DFT results

transition-state theory on optB88-vdW//r²SCAN+rVV10 predicts that trimethylgallium adsorbed on a full inhibitor layer of butanethiol (bound by BuSH + OH* → C4H9S* + H2O; 3.3 per nm²), less one molecule per cell, on a-HfO₂ (6.7 OH/nm²) (simulation cell cross-section 1.19 nm²) (remark: not checked against measurements; one patch of a glass that a learned potential made; with estimated vibrations) has an Arrhenius activation energy of molecular desorption at 250 °C of 1.00 eV, a log10[k_des,mol (s⁻¹)] at 150 °C of 7.3, a log10[k_des,mol (s⁻¹)] at 250 °C of 9.5 and a log10[k_des,mol (s⁻¹)] at 350 °C of 11.1.